Computed values

| formula | symmetry | system | functional | remark | result |
|---|---|---|---|---|---|
| (101) Ir4Cu surface | I4/m | 12.8 Å thick | GGA-PBEsol | - | work function φ 4.97 eV |
| Hf4CN3 | P-3m1 | - | vdW-DF2 | doubtful: it includes the strain energy of another functional's geometry | formation energy from the elements -1.41 eV/atom |
| Mg5NbO6 | C2/m | - | GGA-PBEsol | - | formation energy from the elements -2.35 eV/atom |
| ordered HfSe0.5Te1.5 | Pm | isolated sheet, 1-layer-thick film | DFT-LDA | - | density of states N(E) averaged over approximately EF ± 0.2 eV 0.194 states/eV per atom |
| ScFeCo2Sb2 | Pmn2_1 | Cu substituting for Co (next to 1 Fe, 4 Sb and 3 Sc), 1 out of 8 | r²SCAN+rVV10 | doubtful: it includes the strain energy of another functional's geometry | substitution energy -0.11 eV |
| Re3SnS4Te4 | R3m | Se substituting for Te (next to 2 Re and 1 Sn), 1 out of 16 | r²SCAN | - | length of lattice vector a 7.059 Å; c 20.62 Å; average distance from the impurity site to the 3 nearest atoms 2.670 Å; relative change in mean atomic volume -0.970 % |
| ordered Ga1.5Al1.5N2As | P3m1 | neutral As-site vacancy (next to 3 Al and 1 Ga), 36 atoms/cell | GGA-PBEsol | - | density of states N(E) averaged over approximately EF ± 0.4 eV 0.099 states/eV per atom |
| (100) TiVW surface | P4/nmm | 10.8 Å thick | MVS | - | work function φ 3.76 eV |
| ordered PbS0.25Se0.5Te0.25 | P4/mmm | - | GGA-PBEsol | - | formation energy from the elements -0.47 eV/atom |
| (11-20) RbFeO6I surface | P312 | 7.5 Å thick | r²SCAN | - | ionization energy 6.74 eV |
| KBiSTe | R3m | Se substituting for Te, 1 out of 7 | DSH | - | theoretical maximum gap around the Fermi energy 2.097 eV; theoretical energy gap between occupied and unoccupied states 2.097 eV |
| (001) AgNiO2 surface | C2/c | 5.0 Å thick | r²SCAN | - | largest local magnetic moment (spin contribution) 0.881 Bohr magnetons |
| (100) TiRuSi surface | Pnma | 9.0 Å thick | r²SCAN | - | density of states N(E) averaged over approximately EF ± 0.2 eV 0.724 states/eV per atom |
| (100) LaNi2SnP surface | P4/nmm | 6.4 Å thick | HSEsol | doubtful: it includes the strain energy of another functional's geometry | E_surf 1.23 J/m2 |
| HfTi3Mn2 | P4/mmm | (101) surface, 8.6 Å film | rMS-RPBEl | doubtful: it includes the strain energy of another functional's geometry | E_surf 1.83 J/m2 |
| ordered PbSn2Se2.5Te0.5 | P3m1 | neutral Pb self-interstitial, 36 atoms/cell | GGA-PBEsol | doubtful: a label or description may not fit the structure that was computed | theoretical energy gap between occupied and unoccupied states 0.000 eV |
| Zr4TiN5 | I4/m | (110) surface, 20.1 Å film | vdW-DF2 | doubtful: it includes the strain energy of another functional's geometry | E_surf 1.87 J/m2 |
| (010) ordered Cd0.5Zn0.5S surface | Pmc2_1 | 13.8 Å thick | r²SCAN+D3(BJ) | - | E_surf 0.61 J/m2 |
| (010) RbGaP surface | C2/m | 4.0 Å thick | GGA-PBEsol | - | conduction band minimum below the vacuum level 1.61 eV |
| Li7VN4 | P42/nmc | neutral V vacancy, 48-atom cell, from the pure elements | r²SCAN | - | formation energy 12.37 eV |
| (001) Cr3Co surface | Cmcm | 8.0 Å thick | r²SCAN | doubtful | work function φ 4.80 eV |
| (110) Y8Zn2In surface | C2/m | 14.4 Å thick | BEEF-vdW | - | density of states N(E) averaged over approximately EF ± 0.2 eV 1.190 states/eV per atom |
| MoB | C2/c | Au substituting for Mo, 1 out of 14 | r²SCAN | - | substitution energy 3.76 eV |
| Nb3B2 | P4/mbm | - | GGA-PBEsol | - | formation energy from the elements -0.70 eV/atom |
| CePt4In | F-43m | - | HSE | - | density of states N(E) averaged over approximately EF ± 0.4 eV 0.535 states/eV per atom |
| (100) Li2RaSnSe4 surface | I-42m | 7.1 Å thick | HSE | - | conduction band minimum below the vacuum level 3.53 eV |
| MgIr2In | Fm-3m | (110) surface, 4.5 Å film | MACE-MPA-0 (machine-learned potential) | - | E_surf 1.46 J/m2 |
| WAlN2 | P3m1 | neutral W-on-Al antisite defect (site 1 of 2), 32 atoms/cell | MS-PBEl | - | density of states N(E) averaged over approximately EF ± 0.4 eV 0.231 states/eV per atom |
| Sc3GaAl2N6 | Cm | - | HSE | - | theoretical band gap 3.98 eV |
| (100) TaNb2Si2 surface | P4/mbm | 10.0 Å thick | r²SCAN | - | mean NN distance 2.534 Å; film thickness (nucleus to nucleus) 8.580 Å; shortest interatomic contact 2.415 Å |
| Sc2ZrZn | - | thin (110)-oriented layer, ~9 Å thick, indexed on the ordered crystal's axes, outermost Sc replaced by Y | GGA-PBEsol | - | density of states N(E) averaged over approximately EF ± 0.2 eV 1.083 states/eV per atom |
| (100) Y2Pd2Ga surface | P4/mbm | 11.2 Å thick | r²SCAN+D3(BJ)-ATM | - | density of states N(E) averaged over approximately EF ± 0.2 eV 0.581 states/eV per atom |